Calculated properties

[r²SCAN] SrFe2OSe2 (space group Pmmn), Ca substituting for Sr, 1 in 4 (remark: not the ground state): net spin magnetic moment per cell = 32 μ_B, maximum spin magnetic moment on a single atom = 3.364 μ_B